Simulation summary

Within DFT (LDA), molybdenum bromide (MoBr6) (P-31m, trigonal) (P = 4.5 GPa) (remark: without LO-TO splitting) is found to have a maximum zone-center phonon frequency (no LO-TO splitting) of 254 cm⁻¹.

Within hybrid DFT (HSE06), cadmium mercury zinc selenide (CdHgZn2Se4) (P3m1, trigonal) (remark: without LO-TO splitting) is found to have a maximum zone-center phonon frequency (no LO-TO splitting) of 224 cm⁻¹.